compound & system & method & remark & result \\
\hline
Σ73 (11 5 0)[001] symmetric tilt grain boundary in bcc Mo & - & LAK + Landauer transport & the same calculation in r2SCAN missed its lab check & specific resistance 0.932 fΩ m²; mean electron reflection probability 52.2 %; Landauer conductance per area 0.5602 ×10¹⁵ S/m² \\
(20-25) twin interface in WC-type TaN & - & r2SCAN + Landauer transport & this method missed its lab check on pure metals' clean boundaries; sensitive to the cell, as the crystal has few channels & specific resistance 87.0 fΩ m²; mean electron reflection probability 69.1 %; Landauer conductance per area 0.007941 ×10¹⁵ S/m² \\
the fcc Rh(111) / 12.4 F atoms per nm² / fcc Rh(111) junction & listed from the bottom up, close-packed rows parallel, the two leads twinned & r2SCAN + Landauer transport & this method missed its lab check on sharp joins of pure metals; an idealized interface; it has moments that may be an artifact & specific resistance 1.04 fΩ m²; mean electron reflection probability 69.2 %; Landauer conductance per area 0.6682 ×10¹⁵ S/m² \\
the asymmetric 68° grain boundary (6 1 -13)/(-6 5 -7) in D022 Al3Ti & - & PBEsol + Landauer transport & the same calculation in r2SCAN missed its lab check on pure metals' clean boundaries & specific resistance 2.39 fΩ m²; mean electron reflection probability (incident from the (6 1 -13) grain) 56.3 %; mean electron reflection probability (incident from the (-6 5 -7) grain) 54.3 %; Landauer conductance per area 0.2318 ×10¹⁵ S/m² \\
the asymmetric 33.6° grain boundary (-2 -13 5)/(-3 -3 2) (Σ33) in bcc W & - & PBEsol with spin–orbit coupling + Landauer transport & the same calculation in r2SCAN missed its lab check & specific resistance 1.51 fΩ m²; mean electron reflection probability (incident from the (-2 -13 5) grain) 54.7 %; mean electron reflection probability (incident from the (-3 -3 2) grain) 53.9 %; Landauer conductance per area 0.3608 ×10¹⁵ S/m² \\
60° (-9 3 4)/(-5 -1 20) asymmetric grain boundary in C11b MoSi2 & - & r2SCAN + Landauer transport & this method missed its lab check on pure metals' clean boundaries; a lower structure may exist; sensitive to the cell, as the crystal has few channels; a form of nearly equal energy has another resistance & specific resistance 21.0 fΩ m²; mean electron reflection probability (incident from the (-9 3 4) grain) 70.5 %; mean electron reflection probability (incident from the (-5 -1 20) grain) 75.0 %; Landauer conductance per area 0.03460 ×10¹⁵ S/m² \\
stack of Ti-terminated rock-salt TiN(111) (bottom) and fcc Al(111) (top) & layers bottom-up, max. strain 3%, close-packed directions parallel & PBEsol + Landauer transport & the same calculation in r2SCAN missed its lab check on sharp joins of pure metals; an idealized interface & specific resistance 2.78 fΩ m²; mean electron reflection probability (incident from the lower TiN) 78.3 %; mean electron reflection probability (incident from the upper Al) 79.4 %; Landauer conductance per area 0.2837 ×10¹⁵ S/m² \\
bcc V/fcc Rh heterointerface with V(110) ∥ Rh(111) as the contact planes & layers bottom-up, max. strain 2.5%, close-packed directions parallel & LDA + Landauer transport & the same calculation in r2SCAN missed its lab check; an idealized interface; its magnetic state is unsure & specific resistance 0.642 fΩ m²; mean electron reflection probability (incident from the lower V) 57.7 %; mean electron reflection probability (incident from the upper Rh) 58.8 %; Landauer conductance per area 0.9074 ×10¹⁵ S/m² \\
Σ83 (735)[11-2] symmetric tilt grain boundary in rock-salt TiC & - & PBEsol + Landauer transport & the same calculation in r2SCAN missed its lab check on pure metals' clean boundaries & specific resistance 16.5 fΩ m²; mean electron reflection probability 84.3 %; Landauer conductance per area 0.05097 ×10¹⁵ S/m² \\
the (11-26)[1-100] symmetric tilt grain boundary in hcp Os & - & PBEsol with spin–orbit coupling + Landauer transport & the same calculation in r2SCAN missed its lab check & specific resistance 0.823 fΩ m²; mean electron reflection probability 54.0 %; Landauer conductance per area 0.6565 ×10¹⁵ S/m² \\
bcc W(110) / 1 atomic plane of bcc Ta(110) / bcc W(110) junction & layers bottom-up, max. strain 2.7%, close-packed directions parallel & LAK + Landauer transport & the same calculation in r2SCAN missed its lab check on sharp joins of pure metals; an idealized interface & specific resistance 1.07 fΩ m²; mean electron reflection probability 43.2 %; Landauer conductance per area 0.4033 ×10¹⁵ S/m² \\
Ir/TaN/Ir sandwich with fcc (111) metal and a 4-plane B1 TaN(001) interlayer & layers given from bottom to top, coincidence supercell of 15:10:15 surface cells, strain ≤ 1.5%, close-packed directions rotated by 4° then 4° from one crystal to the next, leads in twin orientation & PBEsol + Landauer transport & the same calculation in r2SCAN missed its lab check on sharp joins of pure metals; an idealized interface & specific resistance 5.88 fΩ m²; mean electron reflection probability 91.8 %; Landauer conductance per area 0.1563 ×10¹⁵ S/m² \\
Ni-rich (1 0 0) antiphase boundary with displacement vector 1/2[1 -1 1] in CsCl-type NiAl & - & LAK + Landauer transport & the same calculation in r2SCAN missed its lab check on pure metals' clean boundaries & specific resistance 0.393 fΩ m²; mean electron reflection probability 27.8 %; Landauer conductance per area 0.7063 ×10¹⁵ S/m² \\
the fcc Cu(111) / Al4-terminated Pnma Al3Ni(011) junction & listed from the bottom up, matched at 20:2 surface cells, strained by up to 2.1%, each crystal's close-packed rows turned from the last one's by 7° & PBEsol + Landauer transport & the same calculation in r2SCAN missed its lab check on sharp joins of pure metals; an idealized interface & specific resistance 1.19 fΩ m²; mean electron reflection probability (incident from the lower Cu) 65.7 %; mean electron reflection probability (incident from the upper Al3Ni) 25.1 %; Landauer conductance per area 0.3811 ×10¹⁵ S/m² \\
bcc W(110) / 1 atomic plane of rock-salt TiN(001) / bcc W(110) junction & layers named in order from the bottom, domain matching 15:12:15 in surface cells, strain within 2.2%, close-packed rows offset in azimuth by 8° then 8° relative to the preceding layer & LAK + Landauer transport & the same calculation in r2SCAN missed its lab check on sharp joins of pure metals; an idealized interface; a layer is distorted or partly rebuilt; a lower structure may exist & specific resistance 2.18 fΩ m²; mean electron reflection probability 60.3 %; Landauer conductance per area 0.2761 ×10¹⁵ S/m² \\
Σ19 (532)[-111] symmetric tilt grain boundary in fcc Au & - & LAK + Landauer transport & the same calculation in r2SCAN missed its lab check & specific resistance 0.223 fΩ m²; mean electron reflection probability 16.3 %; Landauer conductance per area 0.7310 ×10¹⁵ S/m² \\
the hcp Ru(0001) / 7 atomic planes of N-terminated rock-salt TiN(111) / fcc Rh(111) junction & listed from the bottom up, matched at 9:7:9 surface cells, strained by up to 1.4%, each crystal's close-packed rows turned from the last one's by 19° then 19° & LAK + Landauer transport & the same calculation in r2SCAN missed its lab check on sharp joins of pure metals; an idealized interface & specific resistance 2.23 fΩ m²; mean electron reflection probability (incident from the lower Ru) 79.0 %; mean electron reflection probability (incident from the upper Rh) 83.6 %; Landauer conductance per area 0.3649 ×10¹⁵ S/m² \\
Si-terminated fluorite CoSi2(111) / MnP-type NiSi(010) junction & bottom layer named first, 9:4 surface-cell coincidence, residual strain ≤ 2.3%, close-packed rows at 14° to those of the preceding crystal & PBEsol + Landauer transport & the same calculation in r2SCAN missed its lab check on sharp joins of pure metals; an idealized interface & specific resistance 2.25 fΩ m²; mean electron reflection probability (incident from the lower CoSi2) 67.6 %; mean electron reflection probability (incident from the upper NiSi) 52.6 %; Landauer conductance per area 0.2676 ×10¹⁵ S/m² \\
(11-21) twin interface in WC-type MoP & - & r2SCAN + Landauer transport & this method missed its lab check on pure metals' clean boundaries & specific resistance 1.11 fΩ m²; mean electron reflection probability 41.8 %; Landauer conductance per area 0.3759 ×10¹⁵ S/m² \\
(32-53) twin boundary in WC-type WC & - & LAK + Landauer transport & the same calculation in r2SCAN missed its lab check on pure metals' clean boundaries & specific resistance 7.82 fΩ m²; mean electron reflection probability 62.1 %; Landauer conductance per area 0.07938 ×10¹⁵ S/m² \\
the asymmetric 88° grain boundary (0 -1 1)/(2 3 -1) in δ-Ni2Si & - & r2SCAN + Landauer transport & this method missed its lab check on pure metals' clean boundaries & specific resistance 1.73 fΩ m²; mean electron reflection probability (incident from the (0 -1 1) grain) 51.8 %; mean electron reflection probability (incident from the (2 3 -1) grain) 53.8 %; Landauer conductance per area 0.3055 ×10¹⁵ S/m² \\
the Σ83 (119)[1-10] symmetric tilt grain boundary in rock-salt TiN & - & PBEsol + Landauer transport & the same calculation in r2SCAN missed its lab check on pure metals' clean boundaries & specific resistance 1.71 fΩ m²; mean electron reflection probability 66.2 %; Landauer conductance per area 0.3864 ×10¹⁵ S/m² \\
Σ83 (119)[1-10] symmetric tilt grain boundary in rock-salt ZrN & - & LAK + Landauer transport & the same calculation in r2SCAN missed its lab check on pure metals' clean boundaries & specific resistance 1.69 fΩ m²; mean electron reflection probability 64.3 %; Landauer conductance per area 0.3812 ×10¹⁵ S/m² \\
Al-site Ru in the asymmetrical (1 -4 1)/(-11 -4 5) GB (Σ27, 35.4°) of RuAl with the CsCl structure & minimum-energy configuration among those tested, 7.06 antisite atoms/nm² & LAK + Landauer transport & the same calculation in r2SCAN missed its lab check on pure metals' clean boundaries; without spin, though a magnetic state lies lower & specific resistance 2.06 fΩ m²; mean electron reflection probability (incident from the (1 -4 1) grain) 72.7 %; mean electron reflection probability (incident from the (-11 -4 5) grain) 73.7 %; Landauer conductance per area 0.3554 ×10¹⁵ S/m² \\